formula & symmetry & method & result \\
\hline
BaHCl & P4/nmm & the Bethe-Salpeter equation (on r2SCAN's bands) & binding energy of the lowest singlet exciton by the Bethe-Salpeter equation 0.510 eV; height of the first bright exciton above the lowest singlet 442 meV; height of the lowest singlet exciton above the lowest triplet 121.1 meV \\
monoclinic Sn2Hg3Rb2F12 & C2/m & r2SCAN+rVV10 with independent particles and HSE06's gap, at 589 nm & birefringence at 589 nm, if that lies below the direct gap 0.557; refractive index at 589 nm, if that lies below the direct gap 1.90 \\